Calculated properties

Task: estimate the AM05 result for Cd substituting for Mg (14-fold site) in Ca2Mg3Y (P4/mmm) (1 in 12).
Answer: D(E) averaged from about 0.4 eV below to about 0.4 eV above E_F 0.924 states/eV per atom

Q: What does LDA give for substitutional Se on the S site in a sheet of ZrS2 (2.08% Se)?
A: The ionization energy is 6.50 eV.

Task: estimate the HSE result for a neutral Ti-site vacancy in Hf2TiInN (P4/mmm) (30-atom cell, from the pure elements) (remark: doubtful: it includes the strain energy of another functional's geometry).
Answer: defect formation enthalpy ΔH_f 2.02 eV

Task: estimate the r2SCAN+rVV10 result for the (10-10) surface of RhNiP (P-62m) (15.3 Å film).
Answer: workfunction 5.04 eV

Q: What does HSE give for Sc2PtPdGa4 (Amm2)?
A: The D(E) averaged from about 0.2 eV below to about 0.2 eV above E_F is 0.299 states/eV per atom.

Q: What does r2SCAN+D3(BJ) give for TiS2I2 (C2/m)?
A: The avg. interlayer spacing is 6.877 Å.

Task: estimate the GGA-PBEsol result for the (100) surface plane of ZrInTe (I4/mmm) (6.0 Å film).
Answer: surface energy γ 1.15 J/m²

Q: What does PET-OMat-S (machine-learned potential) give for Y5InSe4 (I4/m)?
A: The lowest Γ-point phonon frequency excluding acoustic modes (imaginary reported as negative) is 69.28 1/cm.

Q: What does GGA-PBEsol give for V13W3 (Amm2)?
A: The D(E) averaged from about 0.4 eV below to about 0.4 eV above E_F is 1.379 states/eV per atom.

Q: What does r2SCAN+rVV10 give for substitutional Rh on the Ga site in zinc-blende GaN (F-43m) (1 in 16)?
A: The net spin magnetisation per cell is 2 Bohr magnetons and the maximum spin magnetic moment on a single atom is 1.084 Bohr magnetons.

Task: estimate the GGA-PBEsol result for neutral Al on the Mg site (site 3 of 3) in Mg3Al2GeO8 (Cm) (28-atom cell, from the pure elements).
Answer: defect formation enthalpy ΔH_f 0.53 eV

Task: estimate the HSE result for the (11-20) surface plane of Mg2B (P-3m1) (7.8 Å film) (remark: doubtful: it includes the strain energy of another functional's geometry).
Answer: surface energy γ 1.22 J/m²